Calculated properties

Formula  Space group  Functional  Remark  Result
KCrAs2OSe6  C2, monoclinic  r2SCAN+rVV10  -  EFG tensor eigenvalue V_zz for O 13.8 ×10²¹ V/m²; asymmetry parameter of the electric field gradient at O 0.68; magnitude of the O quadrupole coupling constant 8.54 MHz; highest O NQR frequency 2.38 MHz
Pt2Te4Cl  R-3m  r2SCAN+rVV10  -  unscreened plasma frequency 3.18 eV; square root of the mean-square Fermi velocity 6.29 ×10⁵ m/s; bulk resistivity × electron mean free path 31.8 ×10⁻¹⁶ Ω m²; ω_p,min 2.35 eV; maximum Drude plasma frequency 3.52 eV; ρλ product along the best axis 26.2 ×10⁻¹⁶ Ω m²
Rb2KSbSe4  I-42m, tetragonal  r2SCAN+rVV10  -  mean Bader atomic volume of rubidium 28.3 Å^3; mean Bader atomic volume of potassium 22.7 Å^3; mean Bader atomic volume of antimony 22.4 Å^3; mean Bader atomic volume of selenium 41.6 Å^3
TaMoIr6  P-6m2, hexagonal  r²SCAN  -  real part of the relative permittivity at 633 nm 19; imaginary part of the dielectric function at 633 nm 36
HfZr2Ni4Bi2Sb2  I-42m, tetragonal  HSE06  -  calculated E_g (direct) 1.24 eV; calculated E_g (with SOC) 0.68 eV; calculated SOC-corrected minimum direct gap 1.07 eV
NpAsS  P2_1/m, monoclinic  r²SCAN  -  EFG tensor eigenvalue V_zz for As -30.3 ×10²¹ V/m²; asymmetry parameter of the electric field gradient at As 0.20; magnitude of the As quadrupole coupling constant 228 MHz; highest As NQR frequency 115 MHz; EFG tensor eigenvalue V_zz for S -1.75 ×10²¹ V/m²; asymmetry parameter of the electric field gradient at S 0.08
Mg4NiCu  P6222  r²SCAN  metallic, and in good metals electrons carry most of the heat  ratio of bulk modulus to shear modulus 2.02; speed of longitudinal sound waves 5.58 km/s; transverse speed of sound 3.05 km/s; mean acoustic wave velocity 3.40 km/s; Debye temperature T_D 392 K; lower limit of lattice thermal conductivity 0.98 W/m-K
Pt3Ag2  R-3m  r²SCAN  -  400–700 nm absorption cross section per volume of a sphere in water in the small-particle limit 19 μm²/μm³; 700–1350 nm absorption cross section per volume of a sphere in water in the small-particle limit 3.1 μm²/μm³
Rh2IrPt  Pmmm, orthorhombic  r²SCAN  -  interband ε_2 at 3 eV 14; interband ε_2 at 5 eV 4.0
Sc3InSn2  C2/c, monoclinic  r²SCAN  -  number of electrons in occupied 3d states per Sc atom 1.9; scandium 3d band centre (filled states only, Fermi level at zero) -1.41 eV; number of electrons in occupied 5s states per In atom 1.2; indium 5s band centre (filled states only, Fermi level at zero) -5.42 eV; number of electrons in occupied 5p states per In atom 2.4; indium 5p band centre (filled states only, Fermi level at zero) -2.32 eV
Rb3ThNp3Se8  C2/m, monoclinic  r2SCAN+rVV10  -  EFG tensor eigenvalue V_zz for Th 9.95 ×10²¹ V/m²; asymmetry parameter of the electric field gradient at Th 0.26; magnitude of the Th quadrupole coupling constant 748 MHz; highest Th NQR frequency 222 MHz
Ti5Pd6Al  Immm, orthorhombic  r²SCAN  -  distance between the nearest palladium and aluminum atoms 2.61 Å; distance between the nearest titanium and palladium atoms 2.67 Å; shortest Ti–Ti bond length 2.78 Å
Ba2PaScAs4  P2/m  r²SCAN  -  electronic band gap at the r2SCAN level without SOC 0.25 eV
ScNb5C3  C2/m, monoclinic  r²SCAN  -  V/N 15 Å^3/atom
La2NiIr3Al4  P-4m2, tetragonal  r²SCAN  -  N(E_F) including spin-orbit coupling 0.59 per eV per atom; E_coh (SOC) 5.42 eV per atom
AgBiPdS3  P2_12_12_1, orthorhombic  r²SCAN  -  G-modulus 13.7 GPa; tensile modulus 36.5 GPa; Poisson ratio 0.33; theoretical density 6.52 g cm⁻³; bulk modulus −V(∂P/∂V) 29.8 GPa; universal anisotropy index A^U 2.1
NaLi2Mg2SbO6  C2/m, monoclinic  r²SCAN  -  convex hull distance ΔE_hull 22 meV per atom; cohesive energy per atom 4.58 eV per atom; theoretical density 4.16 g cm⁻³; spin-orbit-corrected formation energy per atom -2.302 eV per atom
AgBiF4  P4/mmm, tetragonal  r²SCAN  -  m_h* (ab plane) 13 m0; hole effective mass along c 11 m0
Rb3Sr3IO8  R-3m  r²SCAN  -  m_h* (ab plane) 1.9 m0; hole effective mass along c 2.6 m0
LaGdCu2O2Se2  P4mm, tetragonal  r²SCAN  -  m_h* (ab plane) 0.64 m0; hole effective mass along c 3.1 m0
AlTiV2O6  R3, rhombohedral  r2SCAN+U  -  bulk modulus K 219 GPa
Li8TaO6  P-1  r²SCAN  -  stiffness coefficient c45 3.3 GPa; stiffness coefficient c46 -17.3 GPa; stiffness coefficient c56 2.0 GPa
GaUCl5  C2/c, monoclinic  r2SCAN+U  -  magnetization M 0.3 Bohr magnetons per atom
Y4InGa3  Pmm2, orthorhombic  r²SCAN  -  bulk modulus K 69 GPa